Calculated properties

compound  symmetry  system  method  remark  result
IrSi2  Fm-3m  (111) surface, 6.6 Å film  LDA  -  density of states N(E) averaged over approximately EF ± 0.2 eV 0.505 states/eV per atom
tetragonal Fe4Co intermetallic  I4/mmm  (0 0 1)-oriented surface, 14.1 Å film  GGA-PBEsol  -  density of states N(E) averaged over approximately EF ± 0.2 eV 1.010 states/eV per atom; largest on-site spin moment 2.889 μ_B
tetragonal PtNi3Al4 intermetallic  P4/mmm  (1 1 0)-oriented surface, 4.1 Å film  GGA-PBEsol  -  density of states N(E) averaged over approximately EF ± 0.2 eV 0.668 states/eV per atom
B4N2PAs  P3m1  (11-20) surface, 4.4 Å film  LDA  -  density of states N(E) averaged over approximately EF ± 0.2 eV 0.111 states/eV per atom
CoCu intermetallic  -  (11-20) thin film, about 7 Å thick, with Ru for the outermost Co  GGA-PBEsol  doubtful  density of states N(E) averaged over approximately EF ± 0.2 eV 0.991 states/eV per atom
trigonal ZnSiP2 (zinc silicon diphosphide)  P3m1  (11-20)-oriented surface, 5.7 Å film  GGA-PBE  doubtful  density of states N(E) averaged over approximately EF ± 0.2 eV 0.260 states/eV per atom
tetragonal yttrium nickel germanide YNi2Ge2(1 0 0) surface  I4/mmm  6.1 Å film  LDA  doubtful  density of states N(E) averaged over approximately EF ± 0.2 eV 0.732 states/eV per atom
orthorhombic NiSb2 (nickel diantimonide)  Pnnm  (0 0 1)-oriented surface, 7.8 Å film  r2SCAN+rVV10  -  density of states N(E) averaged over approximately EF ± 0.2 eV 0.544 states/eV per atom
HfIrSi2  Pmn21  (010) surface, 11.5 Å film  GGA-PBEsol  -  density of states N(E) averaged over approximately EF ± 0.2 eV 0.403 states/eV per atom
TaC (tantalum(IV) carbide)  -  (110) thin film, about 8 Å thick  PW91  -  density of states N(E) averaged over approximately EF ± 0.2 eV 0.342 states/eV per atom
tetragonal manganese iron germanide MnFeGe4(1 0 0) surface  I422  5.9 Å film  GGA-PBE  -  density of states N(E) averaged over approximately EF ± 0.2 eV 0.631 states/eV per atom; largest on-site spin moment 2.237 μ_B
MgAl2 intermetallic  -  (11-20) thin film, about 7 Å thick ({110} on the underlying cubic axes)  GGA-PBE  doubtful  density of states N(E) averaged over approximately EF ± 0.2 eV 0.535 states/eV per atom
trigonal niobium bismuth chloride NbBiCl  P3m1  -  PBE+D3(BJ)  -  density of states N(E) averaged over approximately EF ± 0.2 eV 0.561 states/eV per atom; mean Fermi velocity ⟨vF⟩ 4.305 10⁵ m/s
AgIn  P-6m2  -  LDA  -  density of states N(E) averaged over approximately EF ± 0.2 eV 0.265 states/eV per atom; mean Fermi velocity ⟨vF⟩ 11.69 10⁵ m/s
CoFe intermetallic  -  (110) thin film, about 10 Å thick, with Pd for the outermost Fe  r²SCAN  -  density of states N(E) averaged over approximately EF ± 0.2 eV 0.651 states/eV per atom; spin polarization near the Fermi level -59.14 %; largest on-site spin moment 2.996 μ_B
NiSi (nickel monosilicide)  -  (001) thin film, about 11 Å thick  GGA-PBEsol  -  density of states N(E) averaged over approximately EF ± 0.2 eV 0.362 states/eV per atom
GeSi3C3Sn  P3m1  (11-20) surface, 6.8 Å film  GGA-PBE  -  density of states N(E) averaged over approximately EF ± 0.2 eV 0.181 states/eV per atom
orthorhombic ruthenium diboride(1 0 0) surface  -  5.7 Å film  r²SCAN  -  density of states N(E) averaged over approximately EF ± 0.2 eV 0.334 states/eV per atom
NiAs-type IrSn  P63/mmc  -  GGA-PBE  -  density of states N(E) averaged over approximately EF ± 0.2 eV 0.385 states/eV per atom; mean Fermi velocity ⟨vF⟩ 7.896 10⁵ m/s
tetragonal CoAg intermetallic  P4/nmm  (1 1 0)-oriented surface, 7.7 Å film  GGA-PBEsol  -  density of states N(E) averaged over approximately EF ± 0.2 eV 0.631 states/eV per atom; spin polarization near the Fermi level -50.57 %; largest on-site spin moment 1.783 μ_B
Ni2GeSi  Pmn21  (010) surface, 10.7 Å film  GGA-PBE  -  density of states N(E) averaged over approximately EF ± 0.2 eV 0.455 states/eV per atom
orthorhombic TiHfCSi(0 1 0) surface  Pmc21  14.4 Å film  r²SCAN  -  density of states N(E) averaged over approximately EF ± 0.2 eV 0.397 states/eV per atom
hexagonal AlCu intermetallic  P-6m2  (11-20)-oriented surface, 12.4 Å film  vdW-DF-cx  -  density of states N(E) averaged over approximately EF ± 0.2 eV 0.293 states/eV per atom
orthorhombic strontium hafnium telluride SrHfTe6  Amm2  atomically thin sheet, 1 layer  LDA  -  density of states N(E) averaged over approximately EF ± 0.2 eV 0.390 states/eV per atom